Calculated properties

Crystal  Case  Theory  Remark  Nuclear quadrupole coupling constant C_Q of ⁶⁷Zn [MHz]
a-InGaZnO$_{4}$ (low density, 5.53 g/cc)  Zn atom (bonded to 4 O; 3.82 Å from the defect) at an O vacancy holding two H (charge +2; as one H on metal and a hydroxyl; the missing O was bonded to 3 In and 1 Ga; nearest metals Ga at 1.9 Å, In at 2.3 Å, In at 2.4 Å, In at 2.6 Å and In at 3.5 Å)  HSE06 on r²SCAN geometries  such values missed their lab check; a learned potential made the glass; includes a lasting rearrangement of the glass; the sign means little, as η is near 1  -44.7
non-crystalline In–Ga–Zn oxide with [In]:[Ga]:[Zn] = 5:1:6  Zn atom (bonded to 4 O; 3.23 Å from the defect) at interstitial H (charge -1; as H on metal; nearest metals Zn at 1.6 Å, In at 2.0 Å, Zn at 3.0 Å, Ga at 3.1 Å and Zn at 3.2 Å)  HSE06 on r²SCAN geometries  such values missed their lab check; a learned potential made the glass; usually not the lowest form at this charge  -23.6
amorphous In-Ga-Zn oxide (In:Ga:Zn = 3:1:1)  Zn atom (bonded to 4 O; 2.56 Å from the defect) at an O vacancy holding two H (charge +2; as one H on metal and a hydroxyl; the missing O was bonded to 1 In and 3 Zn; nearest metals In at 2.0 Å, Zn at 2.1 Å, Zn at 2.3 Å, Zn at 2.8 Å and Zn at 3.1 Å)  HSE06 on r²SCAN geometries  such values missed their lab check; a learned potential made the glass  8.6
non-crystalline In–Ga–Zn oxide with [In]:[Ga]:[Zn] = 4:2:3  Zn atom (bonded to 4 O at 1.91 to 2.06 Å), defect-free, quenched sample 2  HSE06 on r²SCAN geometries  such values missed their lab check; a learned potential made the glass  25.7